{"compound": "MgAl4Te7", "space_group": "P21", "method": "HSEsol", "magnetic moment [μ_B/atom]": 0.00}
{"compound": "NaInS2", "space_group": "No. 166", "method": "r2SCAN", "magnetic moment [μ_B/atom]": 0.00}
{"compound": "Cs8Rb2Hf5O2F30", "space_group": "No. 2", "method": "r2SCAN+rVV10", "magnetic moment [μ_B/atom]": 0.00}
{"compound": "zinc-blende InBi", "method": "r2SCAN+rVV10", "magnetic moment [μ_B/atom]": 0.00}
{"compound": "AlSiAs", "space_group": "No. 31", "method": "r2SCAN", "magnetic moment [μ_B/atom]": 0.00}
{"compound": "HgGe5Si2As2", "space_group": "No. 119", "method": "r2SCAN", "magnetic moment [μ_B/atom]": 0.00}
{"compound": "BaRe2O8", "space_group": "No. 82", "method": "r2SCAN", "magnetic moment [μ_B/atom]": 0.00}
{"compound": "TlLa2NbW2O12", "space_group": "No. 15", "method": "r2SCAN", "magnetic moment [μ_B/atom]": 0.00}